Calculations on an O atom (bonded to 1 In and 2 Ga; 3.51 Å from the defect) at interstitial H (charge -1; as H on metal; nearest metals Ga at 1.6 Å, Ga at 2.9 Å, In at 3.4 Å, In at 3.4 Å and Ga at 3.5 Å) in a-In-Ga-O (cation ratio In:Ga = 1:5) with r2SCAN meta-GGA (remark: not checked against measurements; a learned potential made the glass; usually not the lowest form at this charge; without the cell's charged background, about 0.2 eV higher per unit of positive charge; with the core hole its sign may differ) yield an O 1s binding energy shift without final-state effects, relative to the O average in the defect-free film of -0.23 eV and an O 1s binding energy shift in the initial-state approximation, relative to the same atom without the defect of -0.01 eV.